At the r2SCAN+rVV10 level, Ag$_3$ScF$_{12}$ (silver scandium fluoride) (space group No. 148) shows a formation energy of -1.90 eV per atom.
At the r2SCAN level, CaLaH$_5$ (calcium lanthanum hydride) (space group No. 109) shows a formation energy of -0.66 eV per atom.